Formula; Symmetry; System; Method; Remark; Result
hexagonal Co₆BSi₂; P6̄2m, No. 189; -; HSE06; doubtful: the run may have ended in a false, metastable or unconverged electronic or spin state; "near-Fermi-level density of states (DOS, window half-width ≈ 0.4 eV) 0.292 states/eV per atom; spin polarization around the Fermi energy -52.75 %"
trigonal AlMoNb₂C₂; P3m1, No. 156; neutral missing Nb atom (site 4 of 4), simulation box of 48 atoms; PBEsol; doubtful: the cells may differ in a second way, such as a distortion that only some of them made, so their differences needn't come from the stated change; near-Fermi-level density of states (DOS, window half-width ≈ 0.4 eV) 0.482 states/eV per atom
hexagonal NbWS₄; P6̄m2, No. 187; neutral missing W atom, simulation box of 24 atoms; LDA; -; near-Fermi-level density of states (DOS, window half-width ≈ 0.4 eV) 0.664 states/eV per atom
trigonal In₃Ni₂; P3̄m1, No. 164; Sb dopant on a Ni site, 1 in every 12 substituted; HSE06; -; near-Fermi-level density of states (DOS, window half-width ≈ 0.4 eV) 0.212 states/eV per atom
hexagonal ZnTi₂N; P6₃/mmc, No. 194; vanadium dopant on a Ti site, 1 in every 16 substituted; r2SCAN; -; near-Fermi-level density of states (DOS, window half-width ≈ 0.4 eV) 0.503 states/eV per atom
tetragonal RhIr₂Nb; P4/mmm, No. 123; Mo dopant on a Nb site, 1 in every 8 substituted; PBEsol; -; near-Fermi-level density of states (DOS, window half-width ≈ 0.4 eV) 0.477 states/eV per atom
orthorhombic Co₅Ge; Cmmm, No. 65; -; SOGGA; -; "near-Fermi-level density of states (DOS, window half-width ≈ 0.4 eV) 1.291 states/eV per atom; spin polarization around the Fermi energy -57.02 %; highest spin magnetic moment among all atomic sites 1.467 μ_B"
hexagonal Al₃Zr₂Hf₂; P6/mmm, No. 191; -; HSE06; -; near-Fermi-level density of states (DOS, window half-width ≈ 0.4 eV) 0.408 states/eV per atom
monoclinic SnGa₃IrScY₂Ge; Pm, No. 6; -; N12; -; near-Fermi-level density of states (DOS, window half-width ≈ 0.4 eV) 0.322 states/eV per atom
Zr4RhCu3; R-3m; neutral Zr vacancy (14-fold site), 32-atom cell; PBEsol; doubtful: this method may have relaxed the cell to another structure than the given one; near-Fermi-level density of states (DOS, window half-width ≈ 0.4 eV) 0.858 states/eV per atom
trigonal Nb₄Hf₂CN₅; P3m1, No. 156; neutral missing Hf atom (next to 6 N), simulation box of 48 atoms; PBEsol; -; near-Fermi-level density of states (DOS, window half-width ≈ 0.4 eV) 0.263 states/eV per atom
MgLaY; I4mm; In substituting for Mg, 1 in 9; LDA; -; near-Fermi-level density of states (DOS, window half-width ≈ 0.4 eV) 1.275 states/eV per atom
tetragonal Al₃ZnBa; I4mm, No. 107; Cd dopant on an Al site (5-fold site), 1 in every 15 substituted; PBEsol; -; near-Fermi-level density of states (DOS, window half-width ≈ 0.4 eV) 0.390 states/eV per atom
tetragonal Au₂Ti; I4/mmm, No. 139; Mg dopant on an Au site, 5.56% Mg-doped; r2SCAN; -; "near-Fermi-level density of states (DOS, window half-width ≈ 0.4 eV) 0.549 states/eV per atom; spin polarization around the Fermi energy 45.47 %; total spin moment per cell 5.196 μ_B; highest spin magnetic moment among all atomic sites 0.515 μ_B"
PtPd5; C2/m; neutral Pd vacancy (site 3 of 3), 36-atom cell; BEEF-vdW; -; near-Fermi-level density of states (DOS, window half-width ≈ 0.4 eV) 1.706 states/eV per atom
tetragonal SnRh₂Y; P4/mmm, No. 123; Sb dopant on a Sn site, 1 in every 8 substituted; HSE06; -; near-Fermi-level density of states (DOS, window half-width ≈ 0.4 eV) 0.477 states/eV per atom